Within r²SCAN with spin–orbit coupling, Hf2 In1 Pt2 Sb1 (I-42d) (remark: The undoped crystal's own electrons and holes change the coefficient by 10 μV/K or more up to 10¹⁸ per cm³ at 900 K, and the second set's often at heavier doping and lower temperature too. Those values hang on the gap, and on giving electrons and holes the same relaxation time. HSE06 gives these bands a gap of 1.10 eV) is found to have an intrinsic σ/τ along the a axis at 600 K of 0.0013 ×10¹⁸ per Ω m s, an intrinsic σ/τ along the a axis at 900 K of 0.045 ×10¹⁸ per Ω m s, an undoped electrical conductivity over relaxation time along the c axis at 600 K of 0.0013 ×10¹⁸ per Ω m s and an undoped electrical conductivity over relaxation time along the c axis at 900 K of 0.043 ×10¹⁸ per Ω m s.

Cu2 Li2 O6 Te1 (C2/m) was studied in r²SCAN, where its magnetization M equals 0.00 μ_B/atom.

samarium oxide fluoride (SmOF) (Pnma) was studied in r²SCAN, where its frequency ω of the strongest infrared-active mode equals 446 cm-1, its maximum IR mode intensity equals 298 km/mol, its total integrated IR intensity equals 1628 km/mol and its highest infrared-active longitudinal optical mode frequency equals 600 cm-1.

Within HSE06 with spin–orbit coupling, Au2 Ca1 S4 Sn1 (I222) is found to have a 900 K thermoelectric power (TEP) without doping of -169 μV/K.